Simulation summary

Compound, System, Theory, Remark, "Most negative segregation energy among the sites, from the most stable site in bulk Cu (negative = attractive) [eV]"
P at the Σ19 (331)[1-10] symmetric tilt grain boundary in fcc Cu, 0.9 solute atoms per nm², RPBE, the same calculation in r2SCAN missed its lab check, -0.44